Calculated properties

When a substitutional rhodium impurity (RhSi) in Si (lowest-energy structure taken separately for each charge) is calculated with r2SCAN (remark: the spin is unsure), the lowest principal value of the force dipole tensor at defect charge q = -1, Fermi level at the top of the valence band (positive when it dilates the crystal) is -9.2 eV, the middle principal elastic dipole moment at charge -1, Fermi level at VBM (sign convention: positive expands the crystal) is -7.7 eV and the largest elastic dipole eigenvalue at charge -1, Fermi energy at the valence-band maximum (positive if the lattice expands) is 7.6 eV.
We ran HSE06 on an interstitial carbon atom (Cᵢ) in baddeleyite-type HfO₂ (in the lowest-energy configuration along its migration path) (remark: a rival form or path lies close; not checked against measurements) and found that its lowest principal value of the force dipole tensor at defect charge q = +4, Fermi level at the top of the valence band (positive when it dilates the crystal) is 11.8 eV, its middle principal elastic dipole moment at charge +4, Fermi level at VBM (sign convention: positive expands the crystal) is 13.7 eV and its largest elastic dipole eigenvalue at charge +4, Fermi energy at the valence-band maximum (positive if the lattice expands) is 27.5 eV.
We ran r2SCAN on an interstitial oxygen atom (Oᵢ) in CuAu-I ordered InGaAs₂ (space group P4̄m2) (chemically ordered alloy, most stable configuration on the diffusion path) (remark: a rival form or path lies close; not checked against measurements) and found that its minimum principal component of the elastic dipole tensor for q = 0 (positive = expansive) is 2.3 eV, its P_2 (q = 0), elastic dipole tensor eigenvalue with P_1 ≤ P_2 ≤ P_3 (positive for expansion) is 2.4 eV and its elastic dipole tensor, max. principal value (q = 0, > 0 for expansion) is 11.4 eV.
When B on C's site next to interstitial O in 4H-SiC (space group P63mc) (in its lowest form at each charge) is calculated with DD-r²SCAN (remark: not checked against measurements), the lowest principal value of the force dipole tensor at defect charge q = -1, Fermi level at the top of the valence band (positive when it dilates the crystal) is 12.8 eV, the middle principal elastic dipole moment at charge -1, Fermi level at VBM (sign convention: positive expands the crystal) is 13.9 eV and the largest elastic dipole eigenvalue at charge -1, Fermi energy at the valence-band maximum (positive if the lattice expands) is 36.8 eV.
When a complex of lithium substituting for gallium and oxygen substituting for nitrogen (LiGa–ON) in Ga1 N1 (lowest-energy structure taken separately for each charge) is calculated with DD-r²SCAN (remark: not checked against measurements), the minimum principal component of the elastic dipole tensor for q = 0 (positive = expansive) is -0.7 eV, the P_2 (q = 0), elastic dipole tensor eigenvalue with P_1 ≤ P_2 ≤ P_3 (positive for expansion) is 3.4 eV and the elastic dipole tensor, max. principal value (q = 0, > 0 for expansion) is 3.9 eV.
We ran HSE06 on Sb on Si's site in β-Si3N4 (space group P63/m) (in its lowest form at each charge) (remark: not checked against measurements) and found that its lowest principal value of the force dipole tensor at defect charge q = +1, Fermi level at the top of the valence band (positive when it dilates the crystal) is 14.3 eV, its middle principal elastic dipole moment at charge +1, Fermi level at VBM (sign convention: positive expands the crystal) is 16.0 eV and its largest elastic dipole eigenvalue at charge +1, Fermi energy at the valence-band maximum (positive if the lattice expands) is 16.1 eV.
We ran r2SCAN on a native oxygen interstitial (Oᵢ) in low quartz (SiO₂) (lowest-energy structure taken separately for each charge) (remark: not checked against measurements) and found that its lowest principal value of the force dipole tensor at defect charge q = -2, Fermi level at the top of the valence band (positive when it dilates the crystal) is -0.3 eV, its middle principal elastic dipole moment at charge -2, Fermi level at VBM (sign convention: positive expands the crystal) is 8.5 eV and its largest elastic dipole eigenvalue at charge -2, Fermi energy at the valence-band maximum (positive if the lattice expands) is 10.0 eV.
We ran RPBE on a complex of arsenic substituting for silicon and a silicon-site vacancy (AsSi–VSi) in fluorite-type NiSi₂ (in the lowest-energy configuration along its migration path) (remark: not checked against measurements) and found that its minimum principal component of the elastic dipole tensor (positive = expansive) is -5.6 eV, its P_2, elastic dipole tensor eigenvalue with P_1 ≤ P_2 ≤ P_3 (positive for expansion) is -4.8 eV and its maximum eigenvalue of the elastic dipole tensor P_ij (positive = expansive) is -1.4 eV.
We ran DD-r²SCAN on a substitutional fluorine impurity (FC) in diamond (C) (lowest-energy structure taken separately for each charge) and found that its minimum principal component of the elastic dipole tensor for q = 0 (positive = expansive) is 17.5 eV, its P_2 (q = 0), elastic dipole tensor eigenvalue with P_1 ≤ P_2 ≤ P_3 (positive for expansion) is 17.5 eV and its elastic dipole tensor, max. principal value (q = 0, > 0 for expansion) is 26.5 eV.
When a vacancy of O in InGaZnO4 (space group P2/m) (with its cations ordered, in its lowest form at each charge) is calculated with DD-r²SCAN (remark: not checked against measurements), the minimum principal component of the elastic dipole tensor for q = 0 (positive = expansive) is -9.0 eV, the P_2 (q = 0), elastic dipole tensor eigenvalue with P_1 ≤ P_2 ≤ P_3 (positive for expansion) is -8.9 eV and the elastic dipole tensor, max. principal value (q = 0, > 0 for expansion) is -1.8 eV.
We ran PBEsol on an interstitial carbon atom (Cᵢ) in C54-TiSi₂ (in the lowest-energy configuration along its migration path) (remark: a rival form or path lies close; not checked against measurements) and found that its minimum principal component of the elastic dipole tensor (positive = expansive) is -2.5 eV, its P_2, elastic dipole tensor eigenvalue with P_1 ≤ P_2 ≤ P_3 (positive for expansion) is -1.8 eV and its maximum eigenvalue of the elastic dipole tensor P_ij (positive = expansive) is 13.9 eV.
We ran DD-r²SCAN on Pt on Si's site in zinc-blende SiGe (space group F-43m) (an ordered alloy, in its lowest form at each charge) (remark: the spin is unsure; not checked against measurements) and found that its lowest principal value of the force dipole tensor at defect charge q = -1, Fermi level at the top of the valence band (positive when it dilates the crystal) is -6.2 eV, its middle principal elastic dipole moment at charge -1, Fermi level at VBM (sign convention: positive expands the crystal) is -0.3 eV and its largest elastic dipole eigenvalue at charge -1, Fermi energy at the valence-band maximum (positive if the lattice expands) is 8.9 eV.
We ran DD-r²SCAN on cadmium substituting for indium (CdIn) in cubic In₂O₃ (lowest-energy structure taken separately for each charge) (remark: not checked against measurements) and found that its lowest principal value of the force dipole tensor at defect charge q = -1, Fermi level at the top of the valence band (positive when it dilates the crystal) is 3.8 eV, its middle principal elastic dipole moment at charge -1, Fermi level at VBM (sign convention: positive expands the crystal) is 5.2 eV and its largest elastic dipole eigenvalue at charge -1, Fermi energy at the valence-band maximum (positive if the lattice expands) is 5.3 eV.
When interstitial F in β-Ga2O3 (space group C2/m) (in the lowest form on its migration path) is calculated with HSE06 (remark: not checked against measurements), the lowest principal value of the force dipole tensor at defect charge q = -1, Fermi level at the top of the valence band (positive when it dilates the crystal) is 8.3 eV, the middle principal elastic dipole moment at charge -1, Fermi level at VBM (sign convention: positive expands the crystal) is 10.4 eV and the largest elastic dipole eigenvalue at charge -1, Fermi energy at the valence-band maximum (positive if the lattice expands) is 15.1 eV.
When F on O's site next to O on N's site in Si2N2O (space group Cmc21) (in its lowest form at each charge) is calculated with HSE06 (remark: the pair may not be bound; not checked against measurements), the lowest principal value of the force dipole tensor at defect charge q = +2, Fermi level at the top of the valence band (positive when it dilates the crystal) is -9.4 eV, the middle principal elastic dipole moment at charge +2, Fermi level at VBM (sign convention: positive expands the crystal) is -4.6 eV and the largest elastic dipole eigenvalue at charge +2, Fermi energy at the valence-band maximum (positive if the lattice expands) is -1.1 eV.
We ran PBEsol on a zinc-vacancy complex (ZnNb–VNb) in Nb (in the lowest-energy configuration along its migration path) (remark: this method missed its lab check) and found that its minimum principal component of the elastic dipole tensor (positive = expansive) is -14.5 eV, its P_2, elastic dipole tensor eigenvalue with P_1 ≤ P_2 ≤ P_3 (positive for expansion) is -14.5 eV and its maximum eigenvalue of the elastic dipole tensor P_ij (positive = expansive) is -11.3 eV.
When carbon substituting for aluminum (CAl) in α-Al₂O₃ (lowest-energy structure taken separately for each charge) is calculated with r2SCAN (remark: not checked against measurements), the lowest principal value of the force dipole tensor at defect charge q = -1, Fermi level at the top of the valence band (positive when it dilates the crystal) is 1.1 eV, the middle principal elastic dipole moment at charge -1, Fermi level at VBM (sign convention: positive expands the crystal) is 3.6 eV and the largest elastic dipole eigenvalue at charge -1, Fermi energy at the valence-band maximum (positive if the lattice expands) is 3.6 eV.
We ran HSE06 on an interstitial carbon atom (Cᵢ) in monoclinic ZrO₂ (space group P2₁/c) (lowest-energy structure taken separately for each charge) (remark: not checked against measurements) and found that its lowest principal value of the force dipole tensor at defect charge q = +4, Fermi level at the top of the valence band (positive when it dilates the crystal) is 9.3 eV, its middle principal elastic dipole moment at charge +4, Fermi level at VBM (sign convention: positive expands the crystal) is 13.0 eV and its largest elastic dipole eigenvalue at charge +4, Fermi energy at the valence-band maximum (positive if the lattice expands) is 28.2 eV.
When aluminum substituting for germanium (AlGe) in hexagonal GeO₂ (lowest-energy structure taken separately for each charge) is calculated with HSEsol (remark: not checked against measurements), the lowest principal value of the force dipole tensor at defect charge q = -1, Fermi level at the top of the valence band (positive when it dilates the crystal) is -0.6 eV, the middle principal elastic dipole moment at charge -1, Fermi level at VBM (sign convention: positive expands the crystal) is 0.6 eV and the largest elastic dipole eigenvalue at charge -1, Fermi energy at the valence-band maximum (positive if the lattice expands) is 1.8 eV.
We ran PBEsol on beryllium substituting for aluminum (BeAl) in L12 Al₃Sc (remark: not checked against measurements) and found that its minimum principal component of the elastic dipole tensor (positive = expansive) is -3.3 eV, its P_2, elastic dipole tensor eigenvalue with P_1 ≤ P_2 ≤ P_3 (positive for expansion) is -3.3 eV and its maximum eigenvalue of the elastic dipole tensor P_ij (positive = expansive) is -3.2 eV.
When an indium-vacancy complex (InCu–VCu) in Cu (in the lowest-energy configuration along its migration path) is calculated with PBEsol (remark: this method missed its lab check), the minimum principal component of the elastic dipole tensor (positive = expansive) is 2.9 eV, the P_2, elastic dipole tensor eigenvalue with P_1 ≤ P_2 ≤ P_3 (positive for expansion) is 5.7 eV and the maximum eigenvalue of the elastic dipole tensor P_ij (positive = expansive) is 6.6 eV.
When Na on Zn's site in wurtzite ZnO (space group P63mc) (in its lowest form at each charge) is calculated with r2SCAN (remark: not checked against measurements), the lowest principal value of the force dipole tensor at defect charge q = -1, Fermi level at the top of the valence band (positive when it dilates the crystal) is 3.7 eV, the middle principal elastic dipole moment at charge -1, Fermi level at VBM (sign convention: positive expands the crystal) is 3.9 eV and the largest elastic dipole eigenvalue at charge -1, Fermi energy at the valence-band maximum (positive if the lattice expands) is 3.9 eV.
We ran DD-r²SCAN on antimony substituting for nitrogen (SbN) in Al1 N1 (lowest-energy structure taken separately for each charge) (remark: not checked against measurements) and found that its lowest principal value of the force dipole tensor at defect charge q = +1, Fermi level at the top of the valence band (positive when it dilates the crystal) is 28.9 eV, its middle principal elastic dipole moment at charge +1, Fermi level at VBM (sign convention: positive expands the crystal) is 31.7 eV and its largest elastic dipole eigenvalue at charge +1, Fermi energy at the valence-band maximum (positive if the lattice expands) is 31.7 eV.
We ran r2SCAN on a complex of arsenic substituting for silicon and a silicon-site vacancy (AsSi–VSi) in MnP-type NiSi (in the lowest-energy configuration along its migration path) (remark: not checked against measurements) and found that its minimum principal component of the elastic dipole tensor (positive = expansive) is -4.8 eV, its P_2, elastic dipole tensor eigenvalue with P_1 ≤ P_2 ≤ P_3 (positive for expansion) is -2.9 eV and its maximum eigenvalue of the elastic dipole tensor P_ij (positive = expansive) is 2.2 eV.